Calculated properties

The recoil ejection of F from the surface of hydrogen-terminated silicon (100)-(2×1) with singly capped dimer atoms and 3.4 × 10¹⁴ cm⁻² of fluorine in place of hydrogen (fluorine at the very top of the slab, attached through 1 F–Si bond, recoiling perpendicularly outward, 0 K, 1.18 nm² cell) was studied in DFT-r2SCAN (remark: this method missed its lab check on differences between elements' cohesive energies), where its frozen-atom removal energy (to take neutral F far away with every atom frozen) equals 5.80 eV.